Q: What does r2SCAN give for diffusion of interstitial phosphorus in bixbyite indium sesquioxide (charge state +5) (remark: r2SCAN's barrier changed by -0.57 eV from the smaller supercell to the larger, so it may not be converged in the cell's size)?
A: The E_m (3D) is 1.99 eV.

Task: estimate the HSE06 result for diffusion of interstitial germanium in zinc-blende gallium(III) phosphide (charge state +2).
Answer: E_m (3D) 1.32 eV

Task: estimate the RPA+ on HSE06's orbitals result for the tin–vacancy pair moving on the gallium sublattice in zinc-blende gallium(III) arsenide (charge state -2) (remark: this method missed its lab check).
Answer: E_m (3D) 2.17 eV

Q: What does r2SCAN give for N migration by the interstitial mechanism in C (diamond-cubic, charge 0, unpaired electrons: 1)?
A: The E_m (3D) is 1.92 eV.

Task: estimate the r2SCAN result for Ag migration by the interstitial mechanism in Si (diamond-cubic, charge +1).
Answer: E_m (3D) 0.36 eV

Task: estimate the HSE06 result for C migration by the interstitial mechanism in Si3N4 (β-phase, charge -2) (remark: this method missed its lab check).
Answer: E_m along [0 0 1] 1.87 eV

Q: What does HSE06 on a learned potential's paths give for silver vacancy migration in AgTbBaTe3 (Cmcm) (ion charge: 1, path: the easiest)?
A: The migration energy barrier is 1.40 eV.

Task: estimate the HSE06 result for diffusion of interstitial nitrogen in α-quartz germanium oxide (charge state +3) (remark: this method missed its lab check).
Answer: E_m along [0 0 1] 0.97 eV

Q: What does RPA+ on HSE06's orbitals give for diffusion of interstitial gallium in wurtzite aluminium nitride (charge state +1) (remark: this method missed its lab check)?
A: The activation energy for migration in the (0 0 1) plane is 0.40 eV.

Q: What does r²SCAN+rVV10 on a learned potential's paths give for copper vacancy migration in stannite-type CdCu2SiTe4 (ion charge: 1, path: the easiest)?
A: The migration energy barrier is 0.82 eV.

Task: estimate the RPA+ on HSE06's orbitals result for La migration by the interstitial mechanism in ZnTe (zinc-blende, charge +3) (remark: The r2SCAN search in the smaller supercell gave a path whose top lies 0.3 eV above this path's highest saddle in that same cell; this method missed its lab check).
Answer: E_m (3D) 0.58 eV

Q: What does r²SCAN on a learned potential's paths give for O migration by the vacancy mechanism in Sr3IrO6 (R-3) (charge: -2, path: the easiest)?
A: The migration energy barrier is 1.97 eV.